Simulation summary

According to hybrid DFT (HSE06), magnesium incorporated on the silicon sublattice paired with aluminum incorporated on the silicon sublattice in beta-silicon nitride (No. 176) (charge 0, spin 1/2, about C1 symmetry, nucleus: Si with 4 N at 1.72 to 1.74 Å, 1.73 Å from the atom with the most spin, mean of 2 alike) (remark: the isotropic part lacks core polarization) has a smallest-magnitude principal value of the ²⁹Si hyperfine tensor of 26.8 MHz, an intermediate-magnitude principal value of the ²⁹Si hyperfine tensor of 27.1 MHz and a largest-magnitude principal component of A(²⁹Si) of 27.9 MHz. At the hybrid DFT (HSE06) level, a cobalt interstitial in zinc-blende Si0.5Ge0.5 (an ordered alloy, charge +1, spin 1, about Td symmetry, nucleus: Si with 4 Ge at 2.40 to 2.44 Å and 1 Co at 2.45 Å, 2.45 Å from the atom with the most spin, mean of 4 alike) (remark: the isotropic part lacks core polarization) shows a smallest-magnitude principal value of the ²⁹Si hyperfine tensor of -4.19 MHz, an intermediate-magnitude principal value of the ²⁹Si hyperfine tensor of -6.28 MHz and a largest-magnitude principal component of A(²⁹Si) of -6.28 MHz. At the hybrid DFT (HSE06) level, magnesium incorporated on the silicon sublattice paired with boron incorporated on the carbon sublattice in 4H-silicon carbide (4H polytype, charge 0, spin 1/2, on the hexagonal site of Si and the quasi-cubic site of C, about C1 symmetry, nucleus: Si with 4 C at 1.86 to 1.88 Å, 1.86 Å from the atom with the most spin) (remark: this charge is never the stable one; the isotropic part lacks core polarization) shows a smallest-magnitude principal value of the ²⁹Si hyperfine tensor of 24.0 MHz, an intermediate-magnitude principal value of the ²⁹Si hyperfine tensor of 24.5 MHz and a largest-magnitude principal component of A(²⁹Si) of 25.9 MHz. According to hybrid DFT (HSE06), manganese incorporated on the silicon sublattice in sinoite (disilicon dinitride oxide) (charge 0, spin 3/2, about C1 symmetry, nucleus: Si with 1 O at 1.62 Å and 3 N at 1.72 to 1.73 Å, 2.97 Å from the atom with the most spin) (remark: the isotropic part lacks core polarization) has a smallest-magnitude principal value of the ²⁹Si hyperfine tensor of -6.07 MHz, an intermediate-magnitude principal value of the ²⁹Si hyperfine tensor of -6.36 MHz and a largest-magnitude principal component of A(²⁹Si) of -8.82 MHz. According to hybrid DFT (HSE06), a cobalt interstitial paired with substitutional zinc in silicon (Si) (charge 0, spin 1/2, about Cs symmetry, nucleus: Si with 3 Si at 2.33 to 2.35 Å, 1 Co at 2.59 Å and 1 Zn at 2.60 Å, 2.59 Å from the atom with the most spin) (remark: the ground state is unsure; may be spin-contaminated; the isotropic part lacks core polarization) has a smallest-magnitude principal value of the ²⁹Si hyperfine tensor of 33.5 MHz, an intermediate-magnitude principal value of the ²⁹Si hyperfine tensor of 35.1 MHz and a largest-magnitude principal component of A(²⁹Si) of 129 MHz. At the hybrid DFT (HSE06) level, a boron monovacancy paired with silicon incorporated on the boron sublattice in boron nitride (BN) (No. 216) (charge 0, spin 1, about Cs symmetry, nucleus: Si with 4 N at 1.62 to 1.72 Å, part of the defect, 4.0 Å from the atom with the most spin) (remark: the isotropic part lacks core polarization) shows a smallest-magnitude principal value of the ²⁹Si hyperfine tensor of -0.13 MHz, an intermediate-magnitude principal value of the ²⁹Si hyperfine tensor of -0.70 MHz and a largest-magnitude principal component of A(²⁹Si) of -1.13 MHz. According to hybrid DFT (HSE06), silicon incorporated on the aluminum sublattice paired with nitrogen incorporated on the oxygen sublattice in theta-alumina (charge +1, spin 1/2, on the Al site with 4 O at a mean 1.77 Å and the O site with 3 Al at a mean 1.79 Å, about C1 symmetry, nucleus: Si with 3 O at 1.64 to 1.67 Å and 1 N at 1.72 Å, part of the defect, 1.72 Å from the atom with the most spin) (remark: the isotropic part lacks core polarization) has a smallest-magnitude principal value of the ²⁹Si hyperfine tensor of 35.5 MHz, an intermediate-magnitude principal value of the ²⁹Si hyperfine tensor of 36.5 MHz and a largest-magnitude principal component of A(²⁹Si) of 37.7 MHz.